1. Ca2PdAu3In2 (P3m1), at 1 GPa: rMGGAC theoretical VBM–CBM gap 0.00 eV